Simulation summary

1. Fe2TiGa (Fm-3m): r²SCAN+DMFT at 600 K with a fixed double counting, paramagnetic, from the conductivity under 0.5 eV plasma energy of the conductivity under 0.5 eV by DMFT 3.01 eV
2. Tb-Zn-Al compound TbZnAl (P6_3/mmc): DFT (r2SCAN) volume 20.7 Å³ per atom